Computed values

[r2SCAN+rVV10] initially bare GaAs(110), after adsorbing 5.9 Br per nm², 1.35 nm² cell (remark: a rebuilt layer, which a real surface needn't reach; from a provisional projection): mean ICOHP of the intact back bonds to As before the modification (surface Ga bonded to 1 Br of the added atoms) = -5.17 eV, mean ICOHP of the intact back bonds to As after the modification (surface Ga bonded to 1 Br of the added atoms) = -5.08 eV